Computed values

[PBEsol] Cd3S3SeZn (0 1 0) surface (Cm), 10.2 Å thick film: surface energy σ = 0.34 J m-2
[r2SCAN] CuPt2Zn (11-20) surface (R-3m), 5.5 Å thick film: surface energy σ = 1.78 J m-2
[LDA] AlGe2InSr (11-20) surface (P3m1), 6.5 Å thick film (remark: doubtful: it includes the strain energy of another functional's geometry): surface energy σ = 0.83 J m-2
[r2SCAN+SOC] Sc5PtIn4 (P4/mmm), (101) surface, 9.6 Å film: surface energy σ = 1.33 J m-2
[HSE06] Ga2O7Si2 (0 1 0) surface (P21/c), 14.1 Å thick film: surface energy σ = 1.13 J m-2
[PET-OMat-S (machine-learned potential)] Ir2Nb (0 0 1) surface (I41/amd), 18.0 Å thick film: surface energy σ = 2.81 J m-2
[HSE12] PtNi2Si3 (R3m), (11-20) surface, 3.7 Å film (remark: doubtful: it includes the strain energy of another functional's geometry): surface energy σ = 1.39 J m-2
[HSE06] B2Ni5Zr (1 0 0) surface (Immm), 5.1 Å thick film (remark: doubtful: it includes the strain energy of another functional's geometry): surface energy σ = 2.52 J m-2
[r2SCAN] Ba4Ca2Sr3 (0 1 0) surface (C2/m), 6.7 Å thick film: surface energy σ = 0.36 J m-2
[SevenNet-0 (machine-learned potential)] InMg5 (1 0 0) surface (Amm2), 8.1 Å thick film: surface energy σ = 0.55 J m-2
[PBEsol] Au3BiMg2 (1 0 1) surface (P4/mmm), 6.3 Å thick film: surface energy σ = 0.97 J m-2
[LDA] Cd2SSe (0 1 0) surface (Pmmn), 11.0 Å thick film (remark: doubtful: it includes the strain energy of another functional's geometry): surface energy σ = 0.46 J m-2
[r2SCAN] Cr4W (1 1 0) surface (I4/m), 13.7 Å thick film: surface energy σ = 3.71 J m-2
[MACE-MPA-0 (machine-learned potential)] Ru4Ir4Ni (I4/mmm), (001) surface, 5.6 Å film: surface energy σ = 2.89 J m-2
[PET-OMat-S (machine-learned potential)] Co6NiTi5 (0 0 1) surface (Immm), 5.9 Å thick film: surface energy σ = 2.12 J m-2
[PBEsol] Bi2HgSn (11-20) surface (R-3m), 6.6 Å thick film: surface energy σ = 0.45 J m-2
[HSE06] CaNiSb2 (1 0 0) surface (P4/nmm), 8.6 Å thick film (remark: doubtful: it includes the strain energy of another functional's geometry): surface energy σ = 0.57 J m-2
[HSE06] AsCaPt (11-20) surface (P-6m2), 6.3 Å thick film (remark: doubtful: it includes the strain energy of another functional's geometry): surface energy σ = 1.02 J m-2
[PBEsol] C2NZr3 (10-10) surface (P-3m1), 11.4 Å thick film: surface energy σ = 3.91 J m-2
[HSE06] Ga2S2Te (0 1 0) surface (Cc), 10.4 Å thick film: surface energy σ = 0.55 J m-2
[HSE06] Ga4ScZr (0 1 0) surface (Imm2), 6.6 Å thick film (remark: doubtful: it includes the strain energy of another functional's geometry): surface energy σ = 1.59 J m-2
[MACE-MPA-0 (machine-learned potential)] KTlCdSnTe4 (I222), (010) surface, 16.8 Å film: surface energy σ = 0.09 J m-2
[SevenNet-l3i5 (machine-learned potential)] CsAcS2 (R-3m), (11-20) surface, 6.6 Å film: surface energy σ = 0.49 J m-2
[r2SCAN] BiPd3 (1 0 0) surface (Pmma), 11.7 Å thick film: surface energy σ = 0.95 J m-2
[HSE06] thenardite-type cadmium orthosilicate (0 0 1) surface, 5.9 Å thick film: surface energy σ = 0.81 J m-2
[BEEF-vdW] SrIn8 (I4/mmm), (100) surface, 19.6 Å film (remark: doubtful: it includes the strain energy of another functional's geometry): surface energy σ = 0.45 J m-2
[HSE06] Heusler MgNi2Sb (1 1 0) surface, 4.3 Å thick film (remark: doubtful: it includes the strain energy of another functional's geometry): surface energy σ = 0.84 J m-2
[optPBE-vdW] AgAlCu (0 1 0) surface (P21/m), 6.6 Å thick film (remark: doubtful: it includes the strain energy of another functional's geometry): surface energy σ = 0.94 J m-2
[PET-OMat-S (machine-learned potential)] AsCoO4 (1 1 0) surface (Imma), 8.0 Å thick film: surface energy σ = 0.73 J m-2
[HSE06] In3La3NiPt2 (10-10) surface (P-62m), 19.7 Å thick film (remark: doubtful: it includes the strain energy of another functional's geometry): surface energy σ = 1.17 J m-2
[PBEsol] GePrTi (1 0 0) surface (P4/nmm), 8.0 Å thick film: surface energy σ = 1.36 J m-2
[PET-OMat-S (machine-learned potential)] As3GaIn2 (1 0 0) surface (Cmc21), 4.1 Å thick film: surface energy σ = 0.36 J m-2